Formula	System	Functional	Remark	Result
a 5-atom Re cluster on Cu(100)	unreacted with the surface	r2SCAN+rVV10	this method missed its lab check	relative energy of the upright or heaped isomer with respect to the flat-lying isomer -0.71 eV
a-In-Sn-Zn-O (In:Sn:Zn = 1:1:1) containing an H_i defect	O–(1 Sn, 3 Zn) sites, mean value	r2SCAN	a learned potential made the glass; not checked against measurements	relative site energy versus the average O site (q = +1) -0.15 eV
AlClI on the (001) face of Al/Cu-terminated η2-CuAl in the b < c < a setting	-	rev-vdW-DF2	this method missed its lab check	formation energy referenced to solid Al and gas-phase HCl, HI and H₂ -3.35 eV
gaseous C4HF10Sb (SMILES FC(F)(F)[C](F)(F)[SbH][C](F)(F)C(F)(F)F)	from the P21/c crystal, 4 f.u. per primitive cell, disorder replaced by an ordered model	rev-vdW-DF2	-	μ 2.41 D; lowest harmonic wavenumber 15 cm^-1; average antimony–carbon bond length 2.265 Å